Q: What does SOGGA11 give for PdAuAg (I4mm)?
A: The heat of formation is -0.1 eV/atom.

Q: What does PET-OMAD-S (machine-learned potential) give for Hf₃C₂ (R3m)?
A: The heat of formation is -0.8 eV/atom.

Q: What does PET-OMat-S (machine-learned potential) give for InGa₃As₃P (Pm)?
A: The heat of formation is -0.3 eV/atom.

Task: estimate the WC result for Ga₄NSb₂As (I4̄2m) (remark: doubtful: it includes the strain energy of another functional's geometry).
Answer: heat of formation -0.1 eV/atom

Q: What does DFT (r2SCAN) give for Ba₃Sc₂ZrSO₈ (C2/m)?
A: The heat of formation is -3.1 eV/atom.

Q: What does DFT (LDA) give for lithium gallium telluride (P3m1) (remark: doubtful: it includes the strain energy of another functional's geometry)?
A: The heat of formation is -0.3 eV/atom.

Q: What does MACE-MPA-0 (machine-learned potential) give for Ba₃Ti₂O₇ (I4/mmm)?
A: The heat of formation is -3.2 eV/atom.

Task: estimate the SevenNet-0+D3(BJ) (machine-learned potential) result for CaMgSn2O6 (Imm2).
Answer: heat of formation -2.2 eV/atom

Task: estimate the r2SCAN+D3(BJ) result for SiBiSe3 (R-3).
Answer: heat of formation -0.5 eV/atom

Task: estimate the DFT (PBEsol) result for Mg₂Ge₂AsP₃ (C2).
Answer: heat of formation -0.3 eV/atom

Task: estimate the DFT (r2SCAN) result for NbRhGe (F4̄3m).
Answer: heat of formation -0.7 eV/atom

Q: What does SCAN give for MgHg2Zn2Te5 (I-4m2) (remark: doubtful: it includes the strain energy of another functional's geometry)?
A: The heat of formation is -0.4 eV/atom.

Task: estimate the DFT (PBEsol) result for gold(III) phosphate (I4̄).
Answer: heat of formation -1.3 eV/atom

Task: estimate the PET-OMat-S (machine-learned potential) result for PdAu2InSb2 (P-4m2).
Answer: heat of formation -0.1 eV/atom

Task: estimate the r2SCAN+rVV10 result for BaPdSb (P6̄m2).
Answer: heat of formation -1.0 eV/atom

Task: estimate the PET-OMAD-S (machine-learned potential) result for Cd₃Cu (P4/mmm).
Answer: heat of formation 0.0 eV/atom